Computed values

We ran PBEsol on rescaled r2SCAN geometries on a free-standing 0.78 nm thick (111) film of RuAl (Pm-3m) (9 atomic layers, both faces Al-terminated, with 6.5 N atoms/nm² adsorbed in an ordered layer on the top face, 300 K, current along [1-21]) (remark: not checked against measurements) and found that its Sharvin conductance per unit width is 4.44 G₀/nm, its Sharvin conductance per unit area is 0.445 ×10¹⁵ S/m², its ballistic conductance per unit area relative to bulk is 0.324, its relative conductivity σ/σ_bulk (constant-τ approximation, same τ for both) is 0.163 and its ballistic conductance normalized to the clean-film value in the same crystallographic direction is 0.832.